Crystal  Space group  System  Functional  Remark  Result
ordered SnSe0.5S0.5  Pm, #6  periodic 1/1 multilayer  r2SCAN+rVV10  -  D_calc 5.638 g/cm3; mean NN distance 2.673 Å; lattice constant a 4.356 Å; length of lattice vector b 4.091 Å; unit-cell edge length c 6.079 Å; lattice angle β of the conventional cell 108.7 deg
Ti2Mn  I4/mmm, #139  -  r²SCAN  -  density of electronic states g(E) within roughly 0.4 eV on either side of the Fermi level 1.199 states/eV per atom
Al2Te3  I41md  -  GGA-PBEsol  -  CBM effective mass 0.36 m_0
A15 Nb3Te  -  -  LDA  -  volume 17.8 Å³/atom
VSnO4  P-421m, #113  periodic 2/2 multilayer  r²SCAN  doubtful  orientationally averaged effective hole mass (harmonic average) 4.084 m_0
YPdAsP  P4/nmm  -  MS1  doubtful: it includes the strain energy of another functional's geometry  heat of formation -0.96 eV per atom
Sc2Ni8ZnAu  P-4m2  2 + 2 superlattice  mBEEF  doubtful: it includes the strain energy of another functional's geometry  heat of formation -0.42 eV per atom
LaZrScSi  C2/m, #12  periodic 2/2 multilayer  PET-MAD-S 1.6 (machine-learned potential)  -  volume 25.0 Å³/atom
TlInSb4  P6/mmm, #191  periodic 1/1 multilayer  r²SCAN  -  heat of formation 0.11 eV per atom
MnSeTe  -  free-standing 2D crystal, 2L, parallel, top-layer Se over bottom-layer Te  r2SCAN+rVV10  -  density of electronic states g(E) within roughly 0.2 eV on either side of the Fermi level 0.382 states/eV per atom; spin polarization P close to the Fermi level 77.78 %; highest spin magnetic moment among all atomic sites 3.509 μB; bilayer binding energy 0.229 J m-2
HfZrTi2Ge8  Pmm2, #25  periodic 1/1 multilayer  GGA-PBEsol  -  heat of formation -0.57 eV per atom
PdNi2  P-3m1, #164  -  RPA@PBEsol  doubtful: it includes the strain energy of another functional's geometry  heat of formation 0.02 eV per atom
TiNbIr2SiGe  P3m1, #156  periodic 1/1 multilayer  r²SCAN  -  D_calc 11.64 g/cm3; mean NN distance 2.567 Å; lattice constant a 4.239 Å; unit-cell edge length c 5.740 Å; avg. distance from Ti to its 14 NNs 2.816 Å; avg. distance from Nb to its 14 NNs 2.870 Å
ordered Nb2Se1.5S1.5  P-1, #2  periodic 2/2 multilayer  HSEsol+SOC  doubtful: the cells may differ in a second way, such as a distortion that only some of them made, so their differences needn't come from the stated change  density of electronic states g(E) within roughly 0.4 eV on either side of the Fermi level 0.301 states/eV per atom
TaMoIrRh  Pmmm, #47  -  HSE  -  volume 15.0 Å³/atom
K2ZrTiO6  Cm, #8  periodic 1/1 multilayer  rMS-RPBEl  -  CBM effective mass 1.54 m_0